Calculated properties

beta-Si3N4 (space group P63/m), Si on N's site next to interstitial H, on the N site with 3 Si neighbours at a mean 1.73 Å, net spin 0 μB at charge +2 and 1 μB at charge +1, in a metastable form at charge +1
functional: HSE
remark: one charge is never the lowest (negative U); the pair isn't bound at some charges; such values missed their lab check
relaxation energy in charge state +2, from the equilibrium geometry of charge state +1: 1.46 eV
HR factor, q = +2, starting at the q = +1 geometry: 20
effective harmonic phonon energy of the q = +2 potential energy curve in the +2/+1 configuration coordinate diagram: 68 meV
relaxation energy in charge state +1, from the equilibrium geometry of charge state +2: 1.01 eV
HR factor, q = +1, starting at the q = +2 geometry: 22
effective harmonic phonon energy of the q = +1 potential energy curve in the +2/+1 configuration coordinate diagram: 39 meV

amorphous In-Zn oxide (In:Zn = 1:5), H atom (neighbours Zn at 1.68 Å (which has 3 O), In at 2.34 Å (4 O), In at 2.38 Å (5 O); nearest O at 2.61 and 2.89 Å) at an O vacancy holding two H (charge +2; as one H on metal and a hydroxyl; the missing O was bonded to 2 In and 2 Zn; nearest metals Zn at 1.8 Å, In at 2.4 Å, In at 2.4 Å, Zn at 2.8 Å and Zn at 3.6 Å)
functional: LAK on r2SCAN geometries
remark: such values missed their lab check, which had only other elements; a learned potential made the glass
²H quadrupolar coupling constant (C_Q): 0.048 MHz
quadrupolar asymmetry: 0.33

Cu (space group Fm-3m), cleavage through a sheet of Ag on Cu sites in the (100) plane, 3.92 Ag per nm² or 1 per 4 primitive cells of the plane, neutral cell, cut between atomic planes 1.79 Å apart
functional: PBEsol on rescaled r2SCAN geometries
remark: the same calculation in r2SCAN missed its lab check
relaxed ΔW_sep per Ag atom (bulk-to-surface E_seg, negative if embrittling): -0.61 eV
relative change in relaxed work of separation with respect to the pure crystal: -10.6 %

θ-Al2O3 (space group C2/m), vacancy of O next to interstitial H, charge 0, spin 1/2, on the O site with 3 Al at a mean 1.79 Å, about Cs symmetry, nucleus: O with 4 Al at 1.80 to 1.99 Å, 1.8 Å from the atom with the most spin, mean of 2 alike
functional: HSE
remark: this charge is never the stable one
¹⁷O HFC principal value A_ii (lowest in magnitude): -40.6 MHz
¹⁷O principal hyperfine coupling constant (middle by magnitude): -40.8 MHz
¹⁷O A-tensor eigenvalue of largest magnitude: -56.7 MHz
core contribution to the ¹⁷O Fermi contact term: 3.41 MHz

bare (001) surface of the monoclinic polymorph of HfO2, ordered monolayer of the phosphonic acid C6H6F9O3P (R-PO(OH)2 → RPO3H* + H*, R = 1H,1H,2H,2H-perfluorohexyl, H* on a surface anion), 1.9 molecules per nm², 1 per cell
functional: BEEF-vdW on rev-vdW-DF2 geometries
remark: not checked against measurements; the surface may rebuild to a lower form; protons moved, so the layer isn't quite the equation's product; includes a rearrangement of the surface
energy change per molecule on reaction of the gas with the uncoated surface (negative if energy is released): -3.82 eV

CHC(O)O/Ir(100)
functional: r2SCAN+rVV10//rev-vdW-DF2
remark: the same calculation in rev-vdW-DF2 missed its lab check
E_form (ref. CH4(g), H2O(g), H2(g)): 2.37 eV

4H-SiC, In on the C site, 4H polytype, hexagonal (h) C site, charge +1, 2 unpaired electrons
functional: HSE06 (partly with r2SCAN force constants) + T-matrix
remark: not checked against measurements; the defect's scattering is probably a little low; a charged defect's resonance can depend on the cell's size; leaves out scattering by the defect's spin or reorientation; from a small supercell, whose images affect the defect strongly
minimum resonant phonon-scattering frequency, sharp or broad, from the phase shifts δ(ω): 3.0 THz

B4 ZnO, Al on the Zn site next to Mg on the Zn site, charge +1, Cs symmetry, local vibrational mode: the highest of 9
functional: r²SCAN
remark: its lab check passed, but had no case like this
mode frequency (harmonic): 699 cm-1

ZnF2(110) surface, ligand transfer F* + SiBr4 → Br* + SiFBr3, which hands Br to a top Zn atom (originally bonded to 5 F), 1.65 nm² cell
functional: transition-state theory on rev-vdW-DF2//r2SCAN+rVV10
remark: r2SCAN+rVV10 missed its lab check on barriers
common logarithm of the reaction frequency per free site in s⁻¹ at 150 °C, gas supplied at 1 Torr: 0.5
common logarithm of the reaction frequency per free site in s⁻¹ at 250 °C, gas supplied at 1 Torr: 0.4
common logarithm of the reaction frequency per free site in s⁻¹ at 350 °C, gas supplied at 1 Torr: 0.4
log10 k (k in s⁻¹) at 150 °C, starting from the adsorbed state: 4.9
log10 k (k in s⁻¹) at 250 °C, starting from the adsorbed state: 6.3
log10 k (k in s⁻¹) at 350 °C, starting from the adsorbed state: 7.2

Al3Zr (space group I4/mmm), isolated [110] nanowire with a diameter of 1.36 nm, made, D023 structure, 48 atoms per repeat, as Al36Zr12
functional: PBEsol on rescaled r2SCAN geometries
remark: this method missed its lab check on elements' work functions
Φ: 4.00 eV

p(2×2) asymmetric-dimer reconstruction of clean Si(100), C atom (in C6H16NSi; bonded to 3 H and C; one of 4 alike) of reacted SiH3(NiPr2) (split into C6H16NSi (on Si) and H (on Si)), coverage 0.85 per nm²
functional: HSE06 ΔSCF on r2SCAN+rVV10 geometries
remark: not checked against measurements; other products may be lower
ΔBE(C 1s) vs. C bonded to 3 H and C in SiH3(NiPr2)(g): 0.20 eV

the reaction Si2H6* → SiH3SiH2* + H* on Si-terminated Mo3Si(110) precovered with 3.7 N(CH3)2 per nm², 1.35 nm² cell
functional: harmonic transition-state theory on optB88-vdW//rev-vdW-DF2
remark: the same calculation in rev-vdW-DF2 missed its lab check on clean surfaces' barriers; the layer rearranges into a higher form than its reference, and a lower one may exist; an adsorbate has partly split; an adsorbed state may be short-lived; the saddle has no imaginary mode on a rigid slab; the search may have missed a lower arrangement of the layer
200 °C forward rate constant, log10(k/s⁻¹): 10.4
300 °C forward rate constant, log10(k/s⁻¹): 10.9
400 °C forward rate constant, log10(k/s⁻¹): 11.1

aqueous half-reaction [TeO2F2(OH)2]²⁻ + 2 H⁺ + 2 e⁻ → [TeO2F2]²⁻ + 2 H2O
functional: LC-ωPBE-D3(BJ)/SMD//B3LYP-D4 with no outer waters
remark: the same calculation in ωB97M-V/SMD missed its lab check; the method's mean absolute error on like measurements is 0.44 V
standard reduction potential on the SHE scale: 1.05 V

initially clean rutile SnO2(110) with 4.7 O atoms per nm² each replaced by 2 F atoms, removal of one surface atom as SnF4(g), 1.29 nm² cell
functional: HSE06//r2SCAN+rVV10
remark: not checked against measurements; an upper bound; sensitive to the slab's thickness
E_removal (easiest site found, any ligands from the surface): 5.83 eV

monoclinic ZrO2 (space group P21/c), C in an interstitial position, net spin 0 μB at charge +4 and 1 μB at charge +3, in a metastable form at charge +4
functional: r²SCAN
remark: one charge is never the lowest (negative U); this method missed its lab check
transition level (+4/+3) above E_v: 2.01 eV
transition level (+4/+3) below E_c: 2.14 eV

wurtzite GaN (space group P63mc), Mn on the Ga site next to Si on the Ga site, charge 0, spin 5/2, about Cs symmetry, nucleus: Si with 4 N at 1.74 to 1.79 Å, part of the defect, 3.18 Å from the atom with the most spin
functional: r2SCAN on HSE06 geometries
remark: the isotropic part lacks core polarization
Si-29 contact hyperfine constant: -3.18 MHz
axial component b of the ²⁹Si hyperfine tensor (A∥ = a + 2b): -0.48 MHz

an As vacancy near the interface of Al2O3 on As-terminated In0.5Ga0.5As(001), 3.8 Å into the In0.5Ga0.5As from interface 1, the upper As-terminated (001) face of In0.5Ga0.5As against Al2O3, at a site bonded to 2 Ga + 2 In, Fermi level at the VBM of In0.5Ga0.5As, against grey As
functional: HSE
remark: one site in one model; includes a wider rearrangement of the stack; not checked against measurements
defect formation energy in charge state +1: 2.13 eV
defect formation energy in charge state 0: 2.72 eV

bare (010) face of beta-Ga2O3, F atom (in F4Mo; bonded to Mo, and to Ga of the surface; F-Mo 2.15 Å, F-surface Ga 1.87 Å) of reacted MoF6 (split into F4Mo (on Ga and O) and 2 × F (on Ga)), coverage 0.73 per nm²
functional: r2SCAN+rVV10
remark: the surface is metastable, as it has a lower form; other products may be lower
height above the topmost non-hydrogen atom of the adsorbate-free surface: 1.8 angstrom

gaseous Ga(NEt2), name: (diethylamido)gallium
functional: binary-encounter-Bethe (BEB) theory on Hartree-Fock orbitals with an ωB97M-V threshold
remark: not checked against measurements
total EI cross section (8 eV): 0.0547 Å²
total EI cross section (10 eV): 0.871 Å²

clean AlN(10-10) surface, surface Al atom (bonded to 3 N, and to N of the adsorbate; 0.1 Å above the adsorbate-free surface's top heavy atom) beside intact adsorbed SiMe3(NHSiMe3), coverage 0.59 per nm²
functional: r2SCAN+rVV10
remark: at best metastable, as a reacted form is lower
smallest bonded Al–N distance: 1.80 angstrom
d_max(Al–N): 1.90 angstrom
length of the Al-N bond to the adsorbed species: 2.09 angstrom

bare TiN(100), reaction GaEt3 → GaEt2* + Et* (dissociative adsorption), 1.16 nm² cell
functional: transition-state theory on r2SCAN+rVV10
remark: this method missed its lab check on barriers; a structure isn't fully relaxed
log10 k (s⁻¹) for barrier crossing from the adsorbed state, 100 °C: 2.5
log10 k (s⁻¹) for barrier crossing from the adsorbed state, 200 °C: 4.6
log10 k (s⁻¹) for barrier crossing from the adsorbed state, 300 °C: 6.1
log10 k (s⁻¹) for barrier crossing from the adsorbed state, 400 °C: 7.1

gas-phase reaction Zr(N(CH3)2)4 + OH → Zr(CH3NCH2)(N(CH3)2)3 + H2O
functional: collision theory for hard spheres 5 Å across
remark: not checked against measurements; no saddle was found, and the real rate may be far lower
decadic logarithm of an upper limit on the reaction rate constant in cm³ per molecule per second at 100 °C in the high-pressure limit: -9.3
decadic logarithm of an upper limit on the reaction rate constant in cm³ per molecule per second at 200 °C in the high-pressure limit: -9.2
decadic logarithm of an upper limit on the reaction rate constant in cm³ per molecule per second at 300 °C in the high-pressure limit: -9.2
decadic logarithm of an upper limit on the reaction rate constant in cm³ per molecule per second at 400 °C in the high-pressure limit: -9.1

dried amorphous SiO2, with strained, exposed Si and 1.4 free OH per nm², reaction O-H* + SiH3(NiPr2) → O-SiH3* + HNiPr2 (first ligand exchange), 1.45 nm² cell
functional: r2SCAN+rVV10
remark: this method missed its lab check on barriers; one patch of a glass that a learned potential made
relative energy of the TS (separated reactants = 0): -0.64 eV
ΔE‡_rev (adsorbed products → TS): 0.87 eV
overall activation energy (maximum energy increase from any state to any later state, including desorption): 0.70 eV

rock-salt MgO with 2 Al for Mg and 1 Mg vacancy in 16 formula units, lowest arrangement found, stress-free, space group I4/mmm
functional: r2SCAN+rVV10
remark: not checked against measurements
normalized projection of the VBM onto O atoms: 0.98
normalized projection of the CBM onto O atoms: 0.52
normalized projection of the CBM onto Mg atoms: 0.37
normalized projection of the CBM onto Al atoms: 0.12

zinc-blende GaP (space group F-43m), Si on Ga's site next to Te on P's site, charge 0, atom: Ga with 3 P at 2.33 to 2.35 Å and 1 Te at 2.61 Å, 2.6 Å from the defect
functional: HSE06 ΔSCF on r2SCAN geometries
remark: such values missed their lab check, which had only other elements; one k-point can split like atoms by about 0.3 eV
ΔE_B(Ga 2p) relative to the perfect crystal: 0.11 eV

single Zr adatom on a WS2 monolayer
functional: rev-vdW-DF2
remark: the same calculation in r2SCAN+rVV10 missed its lab check on metal adatoms; a closer site of lower spin may have been missed; the adatom is metastable, as it's lower once it enters or rearranges the surface
adsorption energy relative to the free atom (negative = bound): -2.498 eV

aqueous oxidation of the Si-Si bond of Si(OH)3-SiH2PH2 (a cluster model of phosphorus-doped silicon) by HO2⁻, 3 further explicit waters, etchant at 1 mol/L, multistep oxidation
functional: ωB97M-V/C-PCM//B3LYP-D4
remark: this method missed its lab check
Gibbs free energy of association of the separated reactants into the reactant complex at 25 °C: -20.4 kJ/mol
activation free energy from the separated reactants to the first transition state (Si–O bond formation) at 25 °C: 9.0 kJ/mol
ΔG(INT) vs. separated reactants (adduct, 25 °C): -8.7 kJ/mol
ΔG(25 °C) for separated reactants → TS2 (Si–Si and O–O cleavage with Si–O formation and H transfer): 15.0 kJ/mol
relative free energy of the product complex (PC) at 25 °C, with the sum of the isolated reactants set to zero: -566.8 kJ/mol

α-AlF3(01-12) at its fivefold-coordinated site, ligand transfer F* + AlCl(CH3)2 → Cl* + AlF(CH3)2, which hands Cl to a top Al atom (originally bonded to 5 F; already with 1 Cl in place of as many F), 1.92 nm² cell
functional: r2SCAN+rVV10
remark: other bonds change too; the saddle covers only part of the step; the saddle may be that of another motion
Bader atomic charge of the reacting fluorine atom in the transition-state structure: -0.90 e
Bader atomic charge of the reacting chlorine atom in the transition-state structure: -0.81 e

clean InAs(110) surface, surface In atom (bonded to 3 As, and to C of the adsorbate; 0.1 Å below the adsorbate-free surface's top heavy atom) beside the adsorbed product of the step ZnEt2 → ZnEt* + Et*, coverage 0.64 per nm²
functional: PBEsol ΔSCF on r2SCAN+rVV10 geometries
remark: its lab check passed, but had no case like this; the product may have lower forms
In 3d5/2 relative binding energy (substrate line set to zero): -0.22 eV

non-crystalline In–Ga–Zn oxide with [In]:[Ga]:[Zn] = 1:2:1, O atom (neighbours Ga at 1.92 Å (which has 5 O), Zn at 1.96 Å (4 O), Zn at 2.08 Å (4 O), In at 2.11 Å (6 O)), defect-free, quenched sample 8, rearranged to a lower form, 1 eV broadening, energy scale calibrated to ZnO's measured peak
functional: LAK with a full core hole on r2SCAN geometries
remark: not checked against measurements; a learned potential made the glass
O K-edge σ_abs at peak 1 of 3: 1.27 Mb
oxygen K-edge photoabsorption cross section at peak 2 of 3: 0.76 Mb
peak absorption cross section σ_peak at the oxygen K edge (3rd peak out of 3): 0.39 Mb

amorphous In-Ga-O with In:Ga = 3:1, O atom (neighbours In at 2.14 Å (which has 5 O), In at 2.19 Å (6 O), In at 2.28 Å (6 O)), defect-free, quenched sample 6, 1 eV broadening, energy scale calibrated to ZnO's measured peak
functional: LAK with a full core hole on r2SCAN geometries
remark: such values missed their lab check; a learned potential made the glass
O K-edge absorption onset at a cross section of 0.25 Mb: 531.08 eV
centre of gravity of the oxygen K-edge X-ray absorption spectrum over 528–548 eV: 537.55 eV
photon energy of the 1st of 2 absorption maxima at the oxygen K edge: 533.6 eV
energy of the 2nd of 2 maxima in the oxygen K-edge X-ray absorption spectrum: 537.5 eV

CoSi (space group P213), free-standing (110) slab, 0.62 nm thick,, 12 atomic layers, both faces Si-terminated and cut 0.58 Å above the next Co/Si layer, with 3.7 O atoms/nm² adsorbed in an ordered layer on the top face, 300 K, current along [001]
functional: r²SCAN
remark: not checked against measurements; magnetic here, unlike the bulk, perhaps spuriously; functionals differ widely on its moments
ballistic conductance per unit width G/W: 0.804 G₀/nm
ballistic Landauer conductance per cross-sectional area G/A: 0.100 ×10¹⁵ S/m²
specific ballistic conductance (G/A) divided by its bulk value: 1.53
conductivity relative to bulk at the same constant relaxation time: 2.57
majority-spin ballistic conductance fraction G_maj/(G_maj + G_min): 100 %
G_bal/G_bal,clean along the same crystal direction: 0.456